InBaP (100) surface (Pnma), t_film = 3.8 Å by r2SCAN+SOC (remark: doubtful: it includes the strain energy of another functional's geometry) => surface energy γ 0.56 J m⁻²
In2TeS (Pmn21), (110) surface, 6.3 Å film by GGA-PBEsol => surface energy γ 0.12 J m⁻²
NiInO3 (100) surface (Pnma), t_film = 10.6 Å by GGA-PBEsol (remark: doubtful) => surface energy γ 1.33 J m⁻²
BiMgBaH (100) surface (P4/nmm), t_film = 4.7 Å by r2SCAN+D3(BJ) => surface energy γ 0.71 J m⁻²
NaGaO2 (sodium metagallate) (Pna21), (010)-oriented surface, t_film = 10.8 Å by BEEF-vdW (remark: doubtful: it includes the strain energy of another functional's geometry) => surface energy γ 1.09 J m⁻²
Sr2CuO2Br (R-3m), (11-20) surface, 4.0 Å film by HSE => surface energy γ 0.56 J m⁻²
NbHf3CN2 (100) surface (I4mm), t_film = 6.7 Å by r2SCAN+SOC (remark: doubtful: it includes the strain energy of another functional's geometry) => surface energy γ 1.70 J m⁻²
InAuAs2 (C2/m), (010) surface, 7.4 Å film by optB86b-vdW (remark: doubtful: it includes the strain energy of another functional's geometry) => surface energy γ 0.79 J m⁻²
VNb5 (100) surface (C2/m), t_film = 4.8 Å by r²SCAN => surface energy γ 2.25 J m⁻²
Y3Ni2Si2 (Immm), (010) surface, 4.1 Å film by DFT-LDA (remark: doubtful: it includes the strain energy of another functional's geometry) => surface energy γ 1.61 J m⁻²
NiCoIn2Sb2 (11-20) surface (R3m), t_film = 4.3 Å by vdW-DF-C09 (remark: doubtful: it includes the strain energy of another functional's geometry) => surface energy γ 1.10 J m⁻²
RhMgSi2 (010) surface (Cmcm), t_film = 13.4 Å by r2SCAN+D3(BJ)-ATM => surface energy γ 1.43 J m⁻²
Mn6Co5Pt (Immm), (001) surface, 12.1 Å film by SevenNet-0 (machine-learned potential) => surface energy γ 1.42 J m⁻²
In3Al2AsSb4 (C2), (100) surface, 14.9 Å film by r²SCAN => surface energy γ 0.74 J m⁻²
BiCsSTe (11-20) surface (R3m), t_film = 8.7 Å by r2SCAN+D4 => surface energy γ 0.26 J m⁻²
Ca2Pd2Au3 (C2/m), (110) surface, 12.0 Å film by vdW-DF3-opt1 (remark: doubtful: it includes the strain energy of another functional's geometry) => surface energy γ 1.22 J m⁻²
PdTl2ClBr3 (010) surface (Amm2), t_film = 20.2 Å by PET-OMat-S (machine-learned potential) => surface energy γ 0.12 J m⁻²
AgInZrTe3 (P21/m), (010) surface, 4.1 Å film by HSE (remark: doubtful: it includes the strain energy of another functional's geometry) => surface energy γ 0.21 J m⁻²
ZrSc4 (110) surface (I4/m), t_film = 5.1 Å by r2SCAN+SOC (remark: doubtful: it includes the strain energy of another functional's geometry) => surface energy γ 1.39 J m⁻²
MoZrGe (010) surface (Pnma), t_film = 3.5 Å by GGA-PBEsol => surface energy γ 2.28 J m⁻²
titania-II (110) surface, t_film = 10.5 Å by Buckingham (force field) => surface energy γ 1.81 J m⁻² [measured: TiO2 (rutile, P42/mnm): mean surface energy = 2.2 J/m² (anhydrous surface)]
AgRu5Sc6 (001) surface (Immm), t_film = 20.2 Å by SevenNet-0 (machine-learned potential) => surface energy γ 1.49 J m⁻²
RuNb2 (001) surface (I4/mmm), t_film = 9.6 Å by optB88-vdW (remark: doubtful: it includes the strain energy of another functional's geometry) => surface energy γ 3.14 J m⁻²
InCo2Nb2 (101) surface (P4/mbm), t_film = 5.6 Å by HISS (remark: doubtful: it includes the strain energy of another functional's geometry) => surface energy γ 2.17 J m⁻²